First-principles data

AlTiN2 (I4_1/amd), Cd diffusion via vacancies, alloy with ordered site occupancy, diffusing atom at a N lattice site, forming a pair with a missing N atom
functional: RPBE on r2SCAN geometries
remark: the same calculation in r2SCAN missed its lab check
activation energy for diffusion with a frozen-in vacancy concentration: 2.01 eV

monoclinic hafnium oxide (P2_1/c), Si-W pair (Si_Hf–W_Hf), M_tot = 2 μ_B at q = -2, M_tot = 1 μ_B at q = -3, metastable state at q = -2
functional: hybrid DFT (HSE06)
remark: the pair isn't bound at some charges; the host also self-traps holes; such energies were too low in their lab check
vertical luminescence energy for valence-band hole capture, initial defect charge -3: 4.63 eV

interstitial H near the interface of nitrided SiO2 on 4H-SiC(11-20), 1.4 Å into the amorphous SiO2 from interface 1, bonded to 1 N at charge +1, bonded to 1 Si at charge -1
functional: DFT (r2SCAN)
remark: one site in one model; one charge is only metastable; the H stays a proton, with its electrons on the stack's own atoms; its depth differs with its charge; the same calculation in HSE06 missed its lab check
position of the +1/0 charge transition level relative to the valence-band maximum of 4H-SiC: 2.96 eV

reactant complex of the gas-phase abstraction Al(CH3CH(CH3)O)(CH3)2 + CF3 → Al(CH3C(CH3)O)(CH3)2 + CHF3, 2S+1 = 2
functional: PW6B95-D3(BJ)//ωB97X-D3(BJ)
remark: not checked against measurements
enthalpy relative to the separated reactants at 298 K: -14.1 kJ/mol

splitting of the silicon model compound Si(SiH3)2(OH)-SiH3 at the Si-Si bond by the OH⁻ anion in water, explicit solvation by 6 further H2O, 1 mol dm⁻³ etchant, by an associative mechanism
functional: ωB97M-V/SMD//B3LYP-D4
remark: this method missed its lab check; the change with temperature is unreliable
Gibbs free energy barrier at 80 °C (largest rise from the reactants or any preceding minimum): 46.2 kJ/mol
log10 of the reaction rate per bond in 1/s from the Eyring equation at 80 °C with 1 M etchant: 6.0

TiSi2 (Fddd), interstitial I, I takes a site of Si and pushes that atom out, under 1 bar of I2, if no compound forms
functional: PBEsol on rescaled r2SCAN geometries
remark: not checked against measurements; the small cell strains the interstitial, raising its energy
log₁₀ ceq (dissolved I atoms per host atom, T = 100 °C): -65.9
log₁₀ ceq (dissolved I atoms per host atom, T = 400 °C): -38.9
log₁₀ ceq (dissolved I atoms per host atom, T = 800 °C): -26.3

rhodium aluminide (Pm-3m), under [110] uniaxial tensile stress
functional: DFT (r2SCAN)
remark: past the first instability in r2SCAN
transverse strain along [001] at 25% tensile strain: -2.1 %
transverse strain along [001] at 27.5% tensile strain: -2.0 %
transverse strain along [001] at 30% tensile strain: -1.7 %

reaction Hf(CH3)(Cp)* → Hf(Cp)* + CH3* on Hf/N-terminated HfN(100)
functional: rev-vdW-DF2
d(Hf–C) at the transition state for the bond being cleaved: 3.87 Å
modulus of the imaginary harmonic frequency of the transition structure on a rigid slab: 41 cm^-1
q_Bader(ads) at the TS: -0.34 e
zero-point energy correction to the forward activation energy: 0.02 eV